First-principles data

With r2SCAN+rVV10, we obtain for AlZnCuAgSe$_4$ (space group I$\bar{4}$, No. 82) a polarization contrast in reflectance at 1064 nm of 46 points.

With r2SCAN+rVV10, we obtain for Y4ZrN5 (space group I4/m) a polarization contrast in reflectance at 1064 nm of 3 points.

Calculations on Tm$_5$S$_7$ (space group C2/m, No. 12) with r2SCAN+rVV10 yield a polarization contrast in reflectance at 1064 nm of 52 points.

With r2SCAN+rVV10, we obtain for TmS2 (space group P4/nmm) a polarization contrast in reflectance at 1064 nm of 72 points.

With r2SCAN+rVV10, we obtain for Tm$_3$S$_4$ (space group C2/m, No. 12) a polarization contrast in reflectance at 1064 nm of 60 points.

Calculations on Zr$_7$Mg$_4$N$_{11}$ (space group C2/m, No. 12) with r2SCAN+rVV10 yield a polarization contrast in reflectance at 1064 nm of 65 points.